Simulation summary

1. BeGa₂O₄ (P2₁/m): DFT-HSE06 computed bandgap energy 4.68 eV